Calculated properties

1. BrCl₄Li₅ [#139], neutral lithium-site vacancy (next to 6 Cl), 50 atoms/cell: r²SCAN (remark: doubtful: the moment doesn't fit the electron count, so bands are partly filled on this k-mesh) net spin moment of the cell 0.673 μB, largest spin moment on one atom 0.061 μB
2. HfO₈Zr₃ [#25], nitrogen substitutional on oxygen (site 6 of 6), site fraction 1/16: LDA net spin moment of the cell 1 μB, largest spin moment on one atom 0.416 μB
3. AlInN₂ [#156], neutral aluminum-site vacancy, 36 atoms/cell: GGA-PBEsol (remark: doubtful: the moment doesn't fit the electron count, so bands are partly filled on this k-mesh) net spin moment of the cell 2.867 μB, largest spin moment on one atom 0.457 μB
4. CNa₂SSr₂ [#174], bromine substitutional on sulfur (site 2 of 3), site fraction 1/6: HSE (remark: doubtful) net spin moment of the cell 0.000 μB, largest spin moment on one atom 0.000 μB
5. fluorite-type F₂Sr, yttrium substitutional on strontium, site fraction 1/8: vdW-DF-C09 (remark: doubtful) net spin moment of the cell 0.111 μB, largest spin moment on one atom 0.006 μB
6. C₅Si₄Sn [#156], phosphorus substitutional on carbon (site 3 of 5), site fraction 1/15: GGA-PBE (remark: doubtful) net spin moment of the cell 0.185 μB, largest spin moment on one atom 0.005 μB
7. As₂In₄PSb [#6], neutral antimony on the indium site (next to 1 As, 1 P and 2 Sb), 32 atoms/cell: PBE0 net spin moment of the cell 0.000 μB, largest spin moment on one atom 0.000 μB
8. Cd₅S₂SeTe₂ [#8], chlorine substitutional on sulfur (site 2 of 2), site fraction 1/6: GGA-PBEsol (remark: doubtful: the moment doesn't fit the electron count, so bands are partly filled on this k-mesh) net spin moment of the cell 0.539 μB, largest spin moment on one atom 0.028 μB
9. In2GaSbAs2 [P3m1], neutral Ga vacancy (next to 1 As and 3 Sb), 48-atom cell: GGA-PBE (remark: doubtful) net spin moment of the cell 0.310 μB, largest spin moment on one atom 0.040 μB
10. K₂Se [#139], neutral potassium-site vacancy, 24-atom supercell at +1.5% (001) epitaxial strain: mBJ net spin moment of the cell 1 μB, largest spin moment on one atom 0.161 μB
11. Ge₂N₄Si [#74], neutral germanium-site vacancy (4-fold site), 28 atoms/cell: PBE+D3 (remark: doubtful) net spin moment of the cell 0.154 μB, largest spin moment on one atom 0.027 μB
12. Ga₈Se₇Te [#156], neutral gallium-site vacancy (site 1 of 8), 48 atoms/cell: PBE+D3(BJ) (remark: doubtful) net spin moment of the cell 0.240 μB, largest spin moment on one atom 0.011 μB